| Formula | Space group | Method | Formation enthalpy [eV per atom] |
|---|---|---|---|
| Ce3O9Pu2 | I-4m2 | r2SCAN | -3.62 |